1. initially bare Al(110), then modified (added F: 8.9 per nm²), recoil ejection of AlF from the surface, kick along the outward normal to the group AlF as a whole with ligands that it shared with its neighbours, which has 7 Al-Al and 1 F-Al bonds to the surface and whose Al lies 4.31 Å below the highest atom, 0.90 nm² cell at 0 K, one trajectory after a recoil of 6.032 eV: r²SCAN molecular dynamics maximum restoring force on AlF 4.42 eV/Å, distance risen by the AlF when the restoring force peaks 0.59 Å, polar emission angle of AlF on clearing the surface 9 °, lateral kinetic energy of AlF as it clears the surface 0.01 eV, internal (rotational + vibrational) kinetic energy of the ejected AlF as it comes clear 0.15 eV, kinetic energy of the substrate when the AlF group clears the surface 0.88 eV